Calculated properties

TiHf$_{2}$C$_{2}$N in I4mm by DFT (PBE) → density of states within about 0.4 eV of the Fermi level 0.235 states/eV per atom
HgSiN$_{2}$ in R3m, indium-for-silicon substitution, sublattice concentration 1/7 by SCAN (remark: doubtful: the average over energy may be far from the value at the Fermi level itself, and can even change the other way) → density of states within about 0.4 eV of the Fermi level 0.192 states/eV per atom
Ga$_{3}$Al$_{3}$N$_{3}$As$_{2}$P in P31m by r2SCAN+D4 → density of states within about 0.4 eV of the Fermi level 0.092 states/eV per atom
BiAlAg6 in Pmm2, magnesium substituting for aluminum, 1 in every 4 substituted by DFT (PBE) → density of states within about 0.4 eV of the Fermi level 0.278 states/eV per atom
TiHfCN in R3m, tantalum-for-hafnium substitution, sublattice concentration 1/7 by r2SCAN meta-GGA → density of states within about 0.4 eV of the Fermi level 0.288 states/eV per atom
TaMoS$_{2}$Se$_{2}$ in P$\bar{6}$m2, neutral tantalum-site vacancy, -3% biaxial epitaxial strain on (0001) (ordered-phase indexing), 24-atom simulation cell by PBE+D3(BJ) → density of states within about 0.4 eV of the Fermi level 0.228 states/eV per atom
γ-TiAl in P4/mmm by DFT (PBEsol) → density of states within about 0.4 eV of the Fermi level 0.890 states/eV per atom
TiMo$_{3}$CN$_{3}$ in P3m1, phosphorus-for-carbon substitution, sublattice concentration 1/4 by DFT (PBEsol) → density of states within about 0.4 eV of the Fermi level 0.370 states/eV per atom